Simulation summary

At the r²SCAN+rVV10 level, C6O3N6 (P63/m) shows a vibrational free energy (50 K) of 132 meV/atom, a vibrational free energy (100 K) of 130 meV/atom, a vibrational free energy (200 K) of 121 meV/atom, a vibrational free energy (298 K) of 107 meV/atom, a vibrational free energy (600 K) of 38 meV/atom and a vibrational free energy (1000 K) of -99 meV/atom.